According to r²SCAN+rVV10, the band of the bend of OH bonded to two La (mixed with the bend of OH bonded to three La; one mode per cell) at the reacting site after the step O-H* + HfCl4 → O-HfCl3* + HCl on hydroxylated (0001) surface of hexagonal La2O3 with 10.0 OH groups per square nanometer (cell area 1.2 nm²) (remark: such values missed their lab check in r2SCAN+rVV10; one of several forms of this termination; the product may have lower forms; less sure, as it couples to atoms that were held) has a wave number (harmonic) of 477 1/cm and an ω_harm (D in place of H) of 346 1/cm.
At the PBEsol on r²SCAN geometries level, vacancy-mediated Ca diffusion in AlOs in #221 (on the Al sublattice, in a pair with one Al vacancy) (remark: the same calculation in r2SCAN missed its lab check; an upper bound) shows an activation energy of diffusion at a fixed vacancy concentration of 3.67 eV.
At the HSE06 on r²SCAN geometries level, an O atom (bonded to 1 Ga and 4 Zn; to 4 Zn without the defect; 2.89 Å from the defect) at interstitial H (charge -1; as H on metal; nearest metals In at 1.9 Å, Ga at 1.9 Å, Zn at 2.0 Å, Ga at 3.1 Å and Ga at 3.3 Å) in amorphous In-Ga-Zn oxide (In:Ga:Zn = 1:3:2) (remark: such values missed their lab check; a learned potential made the glass; usually not the lowest form at this charge; the sign means little, as η is near 1) shows a C_Q (e²qQ/h) of ¹⁷O of 2.25 MHz.
At the rev-vdW-DF2 level, the band of the O-H stretch of weakly hydrogen-bonded OH bonded to Si (mixed with the O-H stretch of weakly hydrogen-bonded OH bonded to Hf and Si; one mode per cell) at the reacting site after the step O-HfBr3* + H → O-HfBr2* + HBr (earlier: HfBr4 binds at O-H and loses Br as HBr) on α-cristobalite SiO2(101) surface with 4.9 single silanol groups per nm² (cell area 1.6 nm²) (remark: such values missed their lab check in r2SCAN+rVV10; the product may have lower forms) shows a wave number (harmonic) of 3429 1/cm.
According to r²SCAN+rVV10, a shorted parallel-plate capacitor made of (0001)-oriented WZ Al0.67Sc0.33N and (111)-oriented, titanium-terminated TiN electrodes (8 cation planes thick, ordered alloy with zigzag chains of the rarer cation, rock-salt TiN strained to fit the film, abrupt single-domain model, with Hf in place of all the outermost cations at its top interface, polarized toward the top interface, at the interface that the polarization points toward) (remark: not checked against measurements; the electrode is strained by up to 5.6%; the film reconstructed here) has an interlayer spacing between the last cation layer of the film and the first electrode layer of 2.66 angstrom, an interface-plane rumpling on the electrode side of 0.05 angstrom, a Q_Bader/A of the electrode's nearer half of 2.77 e/nm², an average net Bader charge of the outermost N in the film of -1.85 e and a max. height of film N above the film's terminating cation layer of 1.25 angstrom.
At the DD-PBE0 on HSE06 geometries level, Ca on Si's site in 4H-SiC in P63mc (4H polytype, charge 0, spin 1, on the quasi-cubic site of Si, about Cs symmetry, nucleus: C with 4 Si at 1.87 to 1.90 Å, 2.78 Å from the atom with the most spin, mean of 2 alike) shows a ¹³C isotropic hyperfine parameter a_iso of 8.12 MHz, a dipolar ¹³C hyperfine coupling constant T (A∥ = a_iso + 2T) of 2.87 MHz and an atomic spin population (Voronoi partitioning) of 0.051 electrons.
According to r2SCAN, a Ga atom (bonded to 4 O; 3.71 Å from the defect) at an O vacancy (charge 0; the missing O was bonded to 3 In and 1 Ga; nearest metals Ga at 1.6 Å, In at 2.0 Å, In at 2.3 Å, In at 2.7 Å and Ga at 3.4 Å) in a-InGaO (In:Ga = 3:1) (remark: such values missed their lab check; a learned potential made the glass; it may ionize in a larger cell) has a ⁷¹Ga quadrupole coupling constant (C_Q) of -17.1 MHz and a quadrupole asymmetry parameter η of 0.89.
At the RPBE//r²SCAN+rVV10 level, the etch step (*Si)2(*SiCl)GeCl + Cl(g) → (*Si)(*SiCl)GeCl2 + *Si• (Cl• breaking the Ge-Si back bond, from the Ge side) on (100)-(2×1) Si0.5Ge0.5 with one Cl on each dimer atom (1.22 nm² cell, Ge site starting with one 2.16 Å bond to Cl and 2.40, 2.41 and 2.46 Å bonds to Si) (remark: not checked against measurements; its electronic state is in doubt; one random arrangement of the alloy; without the halogen atom's spin-orbit coupling) shows a reaction energy with the separated reactants as the zero of energy of -0.59 eV.
At the RPBE on r²SCAN+rVV10 geometries level, Fe single atom on a free-standing 1H-WSe2 monolayer with a single O-for-Se substitution in the top Se layer (remark: the same calculation in r2SCAN+rVV10 missed its lab check) shows an adsorption energy at the most stable site, relative to the isolated atom (positive = bound) of 0.81 eV, a ΔETS for atom permeation, referenced to the gas-phase atom of 0.53 eV, a most favorable site energy, adatom on the perfect sheet as reference of 0.02 eV and an energy at the through-sheet saddle point with respect to an adatom on the defect-free sheet of 1.36 eV.
According to HSE06 on r²SCAN geometries, a Zn atom (bonded to 3 O; to 4 O without the defect; 2.05 Å from the defect) at an O vacancy with one H 2.6 Å away (charge -1; as H on metal; the missing O was bonded to 4 Zn; the metals nearest to the vacant site are Zn at 1.5 Å, Zn at 1.6 Å, Zn at 1.8 Å, Zn at 2.1 Å and Zn at 3.5 Å) in amorphous Ga-Zn oxide (Ga:Zn = 1:2) (remark: such values missed their lab check; a learned potential made the glass; metals trap two of the electrons, and in HSE06 such forms are almost never as stable as charge +1) has an electric quadrupole interaction constant C_Q(⁶⁷Zn) of 34.6 MHz.
According to r²SCAN+rVV10, an N atom (in C4H13N2Si; bonded to 2 C and Si, and to Ge of the surface) of the adsorbed product of the step SiH(NMe2)3 → SiH(NMe2)2* + NMe2* on bare Ge(100), with buckled dimers (p(2×2)) (coverage 0.78 per nm²) (remark: the product may have lower forms) has a N–C bond length of 1.48 angstrom, a N–Si bond length of 1.89 angstrom, a N–Ge bond length to the surface of 2.12 angstrom and a height along the surface normal, measured from the adsorbate-free slab's topmost heavy atom of 1.5 angstrom.
At the TASK on r²SCAN geometries level, GaAlAs2 (P-4m2) doped with silicon to 6.8×10²⁰ cm⁻³ (6.25% of the aluminum sites) (long-range-ordered alloy, regularly spaced neutral dopants, constrained to the pristine r2SCAN cell, no SO coupling) (remark: the same calculation in HSE06 missed its lab check) shows a calculated Δ(EC − EV) on doping for the host-like band edges of -0.034 eV.
According to r²SCAN + one-dimensional multiphonon theory with HSE06 coupling, C on As's site next to a vacancy of As in zinc-blende GaAs in F-43m (net spin 1 μB at charge +1 and 0 μB at charge 0) (remark: one charge is never the lowest (negative U); one vibration describes it poorly; one charge would lose its carrier to a band; such values missed their lab check badly, and real capture can be far faster) has a direct multiphonon hole capture cross-section at 300 K, charge state 0 of 1.6e-19 cm².
According to RPBE//rev-vdW-DF2, MoI4* dissociation to MoI3* + I* on the (110) face of Si-terminated Mo3Si carrying 7.4 CH3 per nm² (surface cell area 1.35 nm²) (remark: the layer has a lower arrangement that the search missed; the layer rearranges into a higher form than its reference, and a lower one may exist; only an estimate, as no saddle converged; it binds differently on the clean surface) has a transition-state energy relative to that on the clean surface, both referenced to the gas phase of 3.69 eV.
At the LAK on r²SCAN geometries level, an O atom (bonded to 3 In and 1 Ga at 1.93 to 2.37 Å) in a-InGaO (In:Ga = 1:2) (non-defective cell, melt-quench realization 4) (remark: such values missed their lab check; a learned potential made the glass) shows a C_Q (e²qQ/h) of ¹⁷O of 2.48 MHz.
According to HSE06 on r²SCAN geometries, an O atom (bonded to 1 In, 1 Ga and 1 Zn; to 2 In and 2 Zn without the defect; 2.87 Å from the defect) at interstitial H (charge -1; as a hydroxyl; nearest metals Zn at 2.6 Å, Zn at 2.7 Å, In at 2.7 Å, Ga at 3.0 Å and Zn at 3.2 Å) in amorphous multicomponent oxide with In, Ga and Zn cations in a mole ratio of 2:1:2 (remark: such values missed their lab check; a learned potential made the glass; it may ionize in a larger cell; metals trap two of the electrons, and in HSE06 such forms are almost never as stable as charge +1; includes a lasting rearrangement of the glass) has a C_Q (e²qQ/h) of ¹⁷O of 4.70 MHz.